Simulation summary

Compound; Symmetry; System; Functional; Remark; Result
Pb₂SeTe; R3̄m; -; PET-OMAD-S (machine-learned potential); without LO-TO splitting; top zone-centre optical mode 117 cm⁻¹
Ga7AlN8; P3m1; +1% biaxial strain in the (0001) plane; PBEsol+D3(BJ); -; calculated bandgap 2.11 eV
Au₃Ag₃Sb₂; R3m; -; PET-OMat-S (machine-learned potential); -; E_f 0.10 eV per atom
Sn₃CGe₂; I4̄m2; +0.75% isotropic strain within the (001) plane; MACE-MPA-0 (machine-learned potential); -; "strain-induced change in total energy 0.731 meV/atom; half-trace of the in-plane stress tensor (compression negative) 0.640 GPa"